Relaxed structures from a DFT study of the Ga vacancy at the perfect screw dislocation in GaAs (F-43m)

They can include metastable forms and reference structures, such as a clean host or a free molecule. Learned potentials proposed many of the starting structures, and made any amorphous part.

The defect in the dipole's cell (As288Ga287, charge +1), relaxed in r2SCAN:
575
Lattice="21.2493 -19.6576 2.0034 20.655 19.6576 -2.0062 0 0 16.0337" pbc="T T T"
Ga 30.111 10.226 -0.985
As 27.784 9.448 -0.767
Ga 13.838 6.895 -0.672
As 13.841 9.351 -0.745
As 25.473 6.178 -0.577
Ga 16.155 10.184 -0.598
Ga 23.127 10.255 -0.578
As 16.15 12.64 -0.565
Ga 25.432 13.55 -0.605
As 18.513 6.124 -0.504
Ga 20.824 6.962 -0.492
As 20.812 9.418 -0.536
As 23.116 12.713 -0.516
Ga 18.46 13.477 -0.479
Ga 18.543 3.671 -0.356
As 18.434 15.931 -0.333
Ga 20.734 16.782 -0.303
Ga 16.432 0.381 -0.036
Ga 40.717 0.4 0.023
As 20.657 19.232 -0.036
As 28.244 -0.234 0.091
Ga 5.789 0.48 0.111
As 25.731 -3.63 0.403
Ga 14.123 -2.954 0.389
As 5.689 2.922 0.388
Ga 35.969 3.609 0.412
Ga 28.009 -2.665 0.479
As 33.662 2.742 0.545
Ga 8.004 3.697 0.625
As 11.853 -3.882 0.695
As 8.009 6.166 0.741
As 30.397 -6.926 0.848
Ga 11.813 -6.299 0.771
Ga 31.29 6.929 0.872
As 10.334 9.408 0.988
As 31.289 9.394 0.969
As 9.461 -6.973 1.112
Ga 28.969 3.65 1.1
Ga 10.329 6.944 1.069
Ga 32.695 -6.094 1.185
As 32.661 -3.594 1.249
As 28.97 6.134 1.16
Ga 12.661 10.191 1.206
As 12.728 2.786 1.336
Ga 26.619 10.267 1.274
As 15.018 6.093 1.376
Ga 24.306 6.988 1.434
As 17.324 9.38 1.422
As 24.298 9.447 1.409
As 26.618 12.732 1.352
Ga 14.972 13.462 1.421
Ga 7.042 -2.771 1.521
Ga 15.031 3.635 1.527
As 21.993 6.152 1.52
Ga 17.332 6.924 1.476
Ga 19.637 10.216 1.469
As 19.625 12.671 1.518
Ga 21.935 13.511 1.513
As 4.742 -3.645 1.577
Ga 34.999 -2.893 1.577
As 26.66 2.884 1.551
As 10.715 -0.568 1.666
As 19.714 2.85 1.685
Ga 22.018 3.695 1.66
As 21.899 15.964 1.671
Ga 26.681 0.403 1.807
As 34.817 -0.444 1.855
Ga 12.948 0.37 1.926
As 17.509 -0.451 2.033
As 24.391 -0.399 2.004
Ga 2.28 0.435 2.001
Ga 19.804 0.401 1.979
Ga 37.168 0.378 1.989
As 6.961 -0.334 2.094
As 20.005 -16.807 2.288
Ga 22.308 -15.955 2.307
As 22.204 -3.69 2.304
Ga 17.571 -2.904 2.285
Ga 24.508 -2.843 2.338
As 22.285 -13.499 2.448
As 15.27 -3.752 2.41
As 37.161 2.819 2.37
Ga 4.533 3.729 2.409
Ga 17.626 -12.743 2.489
Ga 24.595 -12.662 2.524
As 17.621 -10.284 2.544
Ga 19.934 -9.444 2.498
As 19.924 -6.986 2.45
Ga 15.279 -6.208 2.543
Ga 22.234 -6.145 2.457
As 15.312 -13.583 2.58
As 24.594 -10.201 2.556
As 26.911 -6.899 2.62
As 29.242 -3.611 2.627
Ga 10.612 -2.916 2.615
Ga 26.906 -9.358 2.691
As 9.177 3.015 2.726
Ga 32.525 3.606 2.678
Ga 12.965 -9.487 2.753
As 12.967 -7.034 2.771
Ga 29.238 -6.085 2.803
As 32.473 6.079 2.811
Ga 30.114 10.234 3.022
Ga 9.077 0.609 3.07
As 11.523 6.112 3.141
As 33.909 -7.01 3.182
Ga 8.289 -6.106 3.18
As 30.137 2.994 3.165
Ga 11.525 3.643 3.237
Ga 27.8 6.953 3.211
As 27.793 9.425 3.234
Ga 13.84 6.923 3.336
As 13.829 9.385 3.261
As 8.314 -3.633 3.357
Ga 31.536 -2.953 3.359
As 25.477 6.17 3.428
Ga 16.15 10.195 3.407
Ga 23.121 10.247 3.429
As 16.14 12.652 3.437
Ga 25.427 13.541 3.396
As 18.504 6.112 3.503
Ga 20.817 6.953 3.515
As 20.807 9.41 3.471
As 23.112 12.704 3.49
Ga 18.453 13.485 3.528
As 36.209 -3.739 3.55
Ga 3.545 -2.839 3.64
As 16.219 2.813 3.591
Ga 25.492 3.713 3.554
Ga 38.513 -2.899 3.685
As 23.188 2.882 3.685
Ga 18.531 3.656 3.654
As 18.424 15.941 3.674
Ga 20.726 16.789 3.708
Ga 29.831 0.722 3.8
As 38.437 -0.448 3.926
As 3.389 -0.398 3.986
As 20.969 -0.426 4.006
As 27.744 -0.407 3.995
Ga 16.268 0.373 3.978
Ga 23.248 0.435 3.975
Ga 33.91 0.396 4.045
Ga 40.735 0.401 3.99
As 20.636 19.239 3.981
As 13.94 -0.481 4.077
Ga 5.655 0.437 4.073
As 23.48 -16.773 4.288
Ga 18.82 -16.001 4.321
As 18.737 -3.727 4.303
Ga 21.037 -2.876 4.277
Ga 18.759 -6.183 4.448
As 25.69 -3.648 4.417
Ga 14.078 -2.927 4.396
As 5.711 2.906 4.398
Ga 35.994 3.636 4.441
As 18.8 -13.544 4.472
As 25.762 -13.474 4.534
Ga 21.112 -12.701 4.46
As 21.104 -10.243 4.504
Ga 23.417 -9.404 4.545
As 16.451 -7.024 4.533
As 23.408 -6.946 4.488
Ga 28.016 -2.844 4.537
As 31.709 -0.619 4.466
Ga 14.143 -12.772 4.629
Ga 16.455 -9.48 4.564
Ga 25.721 -6.108 4.584
As 33.684 2.797 4.623
Ga 28.074 -12.654 4.707
As 14.143 -10.318 4.707
As 28.075 -10.2 4.716
As 11.745 -3.666 4.68
Ga 7.997 3.833 4.685
Ga 11.759 -6.153 4.771
As 7.987 6.256 4.764
Ga 30.401 -9.423 4.946
As 30.411 -6.968 4.864
Ga 31.296 6.924 4.883
As 10.338 9.413 5.002
As 31.289 9.389 4.97
As 9.451 -6.956 5.126
Ga 10.333 6.956 5.077
Ga 32.765 -6.303 5.198
As 28.967 6.157 5.203
As 32.807 -3.884 5.28
Ga 28.939 3.704 5.319
Ga 12.667 10.18 5.253
Ga 26.612 10.264 5.268
As 12.722 2.737 5.376
As 15.011 6.079 5.382
Ga 24.303 6.98 5.445
As 17.32 9.377 5.425
As 24.296 9.439 5.413
As 26.604 12.723 5.356
Ga 14.983 13.446 5.447
Ga 7.06 -2.814 5.496
Ga 15.029 3.613 5.544
As 21.99 6.151 5.526
Ga 17.327 6.917 5.484
Ga 19.636 10.216 5.475
As 19.625 12.674 5.522
Ga 21.939 13.515 5.517
As 4.746 -3.661 5.577
Ga 35.08 -2.952 5.582
As 26.63 2.908 5.589
Ga 9.042 0.556 5.678
As 19.714 2.849 5.691
Ga 22.017 3.697 5.674
As 21.909 15.973 5.674
As 35.141 -0.5 5.922
As 17.505 -0.46 5.981
As 6.833 -0.392 6.025
As 24.374 -0.396 6.031
Ga 2.276 0.435 6.042
Ga 19.788 0.4 5.96
Ga 37.386 0.379 6.008
Ga 26.644 0.474 5.98
Ga 12.856 0.331 6.142
As 20.005 -16.809 6.29
Ga 22.307 -15.963 6.309
As 22.202 -3.689 6.32
Ga 17.561 -2.909 6.28
As 15.262 -3.76 6.391
Ga 24.504 -2.841 6.369
As 37.199 2.812 6.378
Ga 4.53 3.727 6.391
As 22.286 -13.507 6.454
Ga 17.63 -12.734 6.501
Ga 24.596 -12.667 6.533
Ga 19.935 -9.441 6.51
As 19.924 -6.984 6.464
Ga 15.276 -6.216 6.538
Ga 22.234 -6.144 6.471
As 15.317 -13.567 6.603
As 17.622 -10.278 6.558
As 24.587 -10.212 6.564
As 26.897 -6.935 6.624
As 29.232 -3.68 6.648
Ga 12.961 -9.487 6.727
Ga 26.904 -9.392 6.694
As 12.959 -7.031 6.718
As 9.172 2.871 6.66
Ga 29.222 -6.137 6.807
Ga 10.611 -3.016 6.826
Ga 32.435 3.636 6.761
As 32.464 6.101 6.835
As 31.679 -0.64 7.004
Ga 30.111 10.227 7.029
As 10.7 -0.59 7.087
As 11.507 6.106 7.147
Ga 8.269 -6.115 7.198
Ga 31.58 -3.067 7.195
Ga 11.48 3.642 7.213
Ga 27.775 7.009 7.226
As 27.78 9.457 7.239
As 33.917 -7.028 7.267
As 30.127 2.842 7.276
Ga 13.838 6.894 7.348
As 13.839 9.35 7.279
As 8.272 -3.655 7.396
As 25.468 6.177 7.444
Ga 16.155 10.18 7.42
Ga 23.127 10.253 7.436
Ga 25.432 13.548 7.405
As 18.513 6.124 7.512
Ga 20.825 6.96 7.526
As 20.812 9.417 7.479
As 16.15 12.635 7.455
As 23.115 12.712 7.498
Ga 18.46 13.476 7.54
As 36.22 -3.758 7.595
Ga 3.558 -2.829 7.641
As 16.246 2.819 7.608
Ga 25.482 3.723 7.611
Ga 38.52 -2.909 7.71
As 23.177 2.884 7.702
Ga 18.545 3.67 7.665
As 18.436 15.93 7.689
Ga 20.736 16.783 7.716
Ga 33.841 0.329 7.868
As 38.464 -0.461 8.004
As 3.483 -0.384 8.001
As 20.922 -0.421 8.018
As 27.778 -0.395 8.013
Ga 16.438 0.383 7.986
Ga 23.208 0.436 7.996
Ga 40.741 0.401 8.032
As 20.659 19.232 7.986
As 14.195 -0.501 8.066
Ga 5.787 0.481 8.127
As 23.474 -16.77 8.299
Ga 18.84 -15.989 8.332
As 18.721 -3.72 8.31
Ga 21.022 -2.872 8.287
Ga 29.991 0.55 8.345
As 25.694 -3.661 8.427
Ga 14.124 -2.953 8.406
As 5.689 2.922 8.405
Ga 35.986 3.61 8.435
As 18.81 -13.537 8.48
As 25.764 -13.474 8.546
Ga 21.118 -12.698 8.466
As 21.107 -10.243 8.512
As 16.439 -7.014 8.543
As 23.409 -6.949 8.497
Ga 18.749 -6.177 8.458
Ga 28.006 -2.817 8.532
Ga 14.135 -12.749 8.646
Ga 16.446 -9.472 8.576
Ga 23.419 -9.404 8.554
Ga 25.722 -6.115 8.59
As 33.679 2.735 8.598
Ga 8.003 3.697 8.643
As 14.125 -10.286 8.716
As 28.075 -10.183 8.743
As 11.855 -3.882 8.711
Ga 28.07 -12.633 8.751
Ga 11.813 -6.298 8.787
As 8.009 6.165 8.759
As 30.406 -6.954 8.877
Ga 31.293 6.954 8.905
Ga 30.408 -9.416 8.961
As 10.334 9.406 9.014
As 31.295 9.412 8.985
As 9.461 -6.974 9.126
Ga 10.328 6.943 9.091
Ga 32.722 -6.171 9.224
As 28.949 6.243 9.2
Ga 12.663 10.181 9.241
As 32.72 -3.7 9.318
Ga 28.962 3.817 9.265
Ga 26.616 10.277 9.286
As 12.729 2.788 9.355
As 15.018 6.095 9.396
As 17.324 9.38 9.441
As 24.299 9.449 9.426
As 26.618 12.739 9.365
Ga 14.979 13.45 9.449
Ga 7.041 -2.771 9.537
Ga 15.033 3.636 9.545
As 21.994 6.153 9.54
Ga 17.334 6.924 9.494
Ga 24.306 6.991 9.461
Ga 19.638 10.216 9.487
As 19.625 12.671 9.537
Ga 21.935 13.51 9.529
As 4.741 -3.646 9.591
Ga 35.045 -2.933 9.595
As 26.675 2.901 9.594
As 10.716 -0.567 9.681
As 19.718 2.851 9.708
Ga 22.021 3.697 9.697
As 21.898 15.964 9.691
As 34.932 -0.487 9.91
Ga 12.949 0.372 9.943
As 24.358 -0.393 10.036
Ga 2.281 0.435 10.02
Ga 19.809 0.405 10.024
Ga 26.631 0.436 9.986
Ga 37.246 0.374 10.01
As 17.514 -0.449 10.061
As 6.958 -0.333 10.111
As 20.012 -16.807 10.304
Ga 22.313 -15.954 10.323
As 22.199 -3.689 10.321
Ga 17.574 -2.901 10.306
As 15.272 -3.748 10.428
Ga 24.501 -2.836 10.37
As 37.178 2.815 10.389
Ga 4.534 3.73 10.427
As 22.286 -13.499 10.465
Ga 17.628 -12.743 10.507
Ga 24.596 -12.661 10.541
Ga 19.933 -9.443 10.515
As 19.923 -6.986 10.467
Ga 22.232 -6.143 10.476
As 15.314 -13.583 10.601
As 17.621 -10.283 10.561
As 24.594 -10.202 10.573
As 26.911 -6.901 10.637
Ga 15.281 -6.203 10.561
As 29.266 -3.617 10.649
Ga 10.614 -2.914 10.63
Ga 26.905 -9.357 10.708
As 9.177 3.015 10.744
Ga 32.485 3.638 10.736
Ga 12.969 -9.475 10.771
As 12.971 -7.025 10.788
Ga 29.238 -6.085 10.815
As 32.486 6.106 10.834
Ga 30.061 0.608 10.914
Ga 30.116 10.25 11.039
Ga 9.076 0.609 11.085
As 33.913 -7.024 11.238
Ga 8.29 -6.102 11.193
As 30.14 3.022 11.22
As 11.523 6.113 11.161
Ga 11.525 3.644 11.256
Ga 27.783 7.014 11.254
As 13.831 9.383 11.292
As 27.787 9.469 11.262
As 8.315 -3.63 11.373
Ga 31.582 -2.91 11.353
Ga 13.841 6.921 11.36
Ga 16.152 10.194 11.43
Ga 23.124 10.25 11.447
Ga 25.429 13.54 11.414
As 18.506 6.114 11.522
As 25.476 6.179 11.454
Ga 20.818 6.956 11.535
As 20.81 9.412 11.489
As 16.142 12.65 11.467
As 23.114 12.706 11.506
Ga 18.454 13.484 11.55
As 36.217 -3.756 11.589
As 16.22 2.814 11.609
Ga 25.511 3.718 11.597
Ga 38.516 -2.904 11.712
Ga 3.544 -2.841 11.658
As 23.204 2.885 11.715
Ga 18.531 3.658 11.675
As 18.42 15.939 11.702
Ga 20.722 16.788 11.73
As 38.446 -0.453 11.973
As 3.386 -0.399 12.007
As 21.003 -0.414 12.047
As 27.956 -0.304 11.96
Ga 16.268 0.374 11.999
Ga 23.299 0.439 12.049
Ga 33.938 0.376 12.04
Ga 40.739 0.401 12.02
As 20.631 19.238 12.011
As 13.939 -0.478 12.095
Ga 5.653 0.437 12.091
As 31.724 -0.573 12.246
As 23.482 -16.772 12.306
Ga 18.831 -15.997 12.338
As 18.746 -3.719 12.322
Ga 21.048 -2.866 12.301
As 25.706 -3.623 12.426
Ga 14.08 -2.924 12.413
As 5.711 2.908 12.416
As 18.806 -13.54 12.489
Ga 21.116 -12.696 12.477
As 21.108 -10.237 12.521
As 16.458 -7.015 12.55
As 23.415 -6.935 12.503
Ga 18.766 -6.175 12.467
Ga 28.013 -2.748 12.503
Ga 35.992 3.637 12.456
As 25.763 -13.471 12.552
Ga 14.152 -12.757 12.65
Ga 16.462 -9.471 12.583
Ga 23.421 -9.395 12.561
Ga 25.727 -6.084 12.595
As 33.695 2.79 12.633
Ga 28.075 -12.649 12.725
As 14.151 -10.304 12.724
As 28.076 -10.194 12.734
As 11.746 -3.659 12.697
Ga 7.998 3.835 12.702
Ga 11.763 -6.145 12.787
As 7.989 6.259 12.781
As 30.402 -6.949 12.885
Ga 31.296 6.951 12.9
Ga 30.398 -9.409 12.966
As 10.336 9.424 13.019
As 31.295 9.411 12.986
As 9.453 -6.943 13.143
Ga 10.333 6.963 13.095
Ga 32.745 -6.263 13.233
As 28.97 6.197 13.212
As 32.776 -3.842 13.314
Ga 28.999 3.741 13.334
Ga 12.661 10.198 13.274
Ga 26.61 10.273 13.301
As 12.722 2.737 13.393
As 15.013 6.077 13.4
As 17.324 9.377 13.445
As 24.295 9.445 13.435
As 26.604 12.73 13.382
Ga 7.061 -2.814 13.511
As 21.992 6.154 13.545
Ga 17.328 6.918 13.502
Ga 24.304 6.988 13.463
Ga 19.638 10.216 13.493
As 19.629 12.674 13.54
Ga 14.974 13.461 13.468
Ga 21.941 13.515 13.535
As 4.748 -3.661 13.595
Ga 35.054 -2.946 13.6
As 26.689 2.908 13.6
Ga 15.029 3.611 13.561
Ga 9.041 0.556 13.693
As 19.716 2.851 13.708
Ga 22.02 3.699 13.69
As 21.911 15.972 13.692
As 17.51 -0.456 14
As 35.097 -0.506 13.962
As 6.833 -0.391 14.042
Ga 19.796 0.401 13.982
Ga 37.343 0.374 14.041
As 24.556 -0.354 14.061
Ga 2.272 0.435 14.065
Ga 26.932 0.468 14.077
Ga 12.851 0.33 14.159
As 20.008 -16.808 14.31
Ga 22.309 -15.961 14.327
As 22.23 -3.668 14.335
Ga 17.566 -2.905 14.297
As 15.266 -3.755 14.408
Ga 24.537 -2.802 14.386
As 37.193 2.813 14.395
Ga 4.53 3.729 14.409
As 22.289 -13.503 14.472
Ga 17.637 -12.729 14.517
Ga 19.942 -9.431 14.527
As 19.937 -6.973 14.481
Ga 22.249 -6.127 14.487
As 15.326 -13.562 14.617
Ga 24.598 -12.662 14.55
As 17.63 -10.271 14.574
As 24.591 -10.203 14.581
As 26.9 -6.916 14.635
Ga 15.281 -6.209 14.554
As 29.207 -3.618 14.633
Ga 12.969 -9.475 14.743
Ga 26.906 -9.377 14.71
As 12.964 -7.02 14.735
As 9.171 2.871 14.676
Ga 32.4 3.653 14.744
Ga 29.211 -6.08 14.818
Ga 10.611 -3.015 14.843
As 31.36 -0.368 14.758
As 32.474 6.119 14.841
Ga 31.514 -2.822 15.135
As 10.696 -0.589 15.105
Ga 8.27 -6.112 15.217
As 30.168 2.703 15.16
Ga 11.48 3.642 15.229
As 11.508 6.106 15.161
Ga 27.79 6.993 15.249
As 33.905 -7.004 15.288
As 8.272 -3.653 15.414
As 36.196 -3.745 15.621
As 16.244 2.818 15.624
Ga 25.495 3.719 15.584
Ga 38.498 -2.906 15.733
Ga 3.56 -2.831 15.659
As 23.187 2.883 15.71
Ga 33.605 0.309 15.805
As 38.432 -0.459 16.035
As 3.486 -0.385 16.019
As 20.959 -0.415 16.024
Ga 23.267 0.427 15.977
As 14.19 -0.502 16.081
As 23.474 -16.769 16.318
Ga 18.835 -15.99 16.349
As 18.73 -3.715 16.326
Ga 21.035 -2.867 16.297
As 18.812 -13.536 16.497
Ga 21.12 -12.694 16.483
As 21.113 -10.237 16.529
As 23.422 -6.935 16.514
Ga 18.756 -6.172 16.473
As 25.766 -13.47 16.563
Ga 16.453 -9.467 16.592
Ga 23.425 -9.394 16.571
As 16.444 -7.009 16.559
Ga 25.738 -6.09 16.604
Ga 14.143 -12.741 16.658
As 14.131 -10.278 16.731
Ga 28.072 -12.627 16.768
As 28.078 -10.174 16.757
Ga 30.407 -9.395 16.975
